Simulation summary

1. Tl3TaSe4 (space group I-43m, no. 217): PET-MAD-S 1.6 (machine-learned potential) volume per atom 31.7 Å3/atom
2. ScGaAl6N8 (space group F-43m): PBEsol heat of formation -1.37 eV/atom
3. MnCoAs (space group P4/nmm, no. 129): PET-OMat-S (machine-learned potential) volume per atom 13.3 Å3/atom
4. GaAlNP (space group R3m), (11-20) surface, 5.3 Å film: PBE E_surf 0.73 J/m^2
5. Ti2GaAl (space group Pmmm, no. 47), (110) surface plane, film 4.6 angstroms in thickness: RPBE electronic density of states near the Fermi level (within about 0.2 eV) 1.618 states/eV per atom
6. BiSbSeTe2 (space group P21/m): HSEsol computed bandgap 0.45 eV
7. SnGeSi (space group P-3m1), P substituting for Si, 1 in 8: PBEsol substitution energy E_sub 0.33 eV
8. TaNb3Sb4 (space group Cm), Mo substituting for Nb (site 2 of 4), 1 in 12: r²SCAN (remark: doubtful: it includes the strain energy of another functional's geometry) substitution energy E_sub 1.03 eV
9. Ta2O5 (space group Cmmm), (010) surface, 19.7 Å film: PW91 (remark: doubtful: it includes the strain energy of another functional's geometry) E_surf 0.61 J/m^2
10. WS2, neutral S-on-W antisite in a sheet, 36-atom cell, W-rich: LDA (remark: doubtful: it includes the strain energy of another functional's geometry) formation enthalpy 7.30 eV
11. Sn5Si3 (space group P-43m, no. 215): GFN1-xTB (tight binding) volume per atom 28.9 Å3/atom
12. NiCuAl (space group P3m1, no. 156), (11-20) surface plane, film 8.0 angstroms in thickness: r²SCAN (remark: doubtful: it includes the strain energy of another functional's geometry) E_surf 1.77 J/m^2
13. CoP, (001) film, about 11 Å thick, with As for the outermost P: PBEsol mean nearest-neighbour distance 2.193 angstrom, thickness t measured between outermost atomic centres 10.51 angstrom, nearest-neighbor distance between a substituted site and the rest of the film 2.351 angstrom
14. Sb2SeS2, free-standing 2D crystal: HSE06@PBE computed bandgap 1.62 eV
15. WSiGe (space group Pmmn, no. 59), Zr replacing W (next to 6 Ge and 4 Si), 1 in every 8 substituted: PBEsol electronic density of states near the Fermi level (within about 0.4 eV) 0.254 states/eV per atom
16. K2Ag2SeTe (space group P4mm, no. 99), neutral interstitial K, simulation box of 24 atoms: PBE computed widest band gap in the vicinity of the Fermi level 0.699 eV, computed HOMO-LUMO gap 0.000 eV
17. high-temperature tetragonal NbPO5, neutral interstitial O, 28 atoms per supercell, pure elements as reference: PBEsol formation enthalpy 1.60 eV
18. L12 Pd3Fe (space group Pm-3m), (111) surface, 11.2 Å film: LDA electronic density of states near the Fermi level (within about 0.2 eV) 0.998 states/eV per atom, spin polarization P close to the Fermi level -47.19 %, largest local magnetic moment (spin contribution) 3.299 μ_B
19. Mg3SSeTe (space group P3m1): PBE0@PBE computed lowest direct bandgap 2.895 eV
20. In2AlAsSb2 (space group P3m1, no. 156), Pb replacing In (next to 1 As and 3 Sb), at a (0001) biaxial strain of +2% (ordered structure's axes), site fraction 1/8: LDA computed HOMO-LUMO gap 0.000 eV
21. TeSe3 (space group Im-3m, no. 229): PBEsol bulk modulus B 75 GPa
22. B2 KCl, (110) surface plane, film 16.3 angstroms in thickness: PBEsol computed bandgap 4.23 eV [experiment: bulk KCl (Fm-3m): band gap = 8.4 eV (direct)]
23. NaSbSeTe (space group R3m, no. 160): PBE+D3(BJ) (remark: doubtful) harmonic mean of the directional hole effective masses 0.461 m0
24. Li2ClF (space group P4/mmm, no. 123), (110) surface plane, film 7.2 angstroms in thickness: HSE06@PBE (remark: doubtful: the cells may differ in a second way, such as a distortion that only some of them made, so their differences needn't come from the stated change) conduction band minimum below the vacuum level 1.05 eV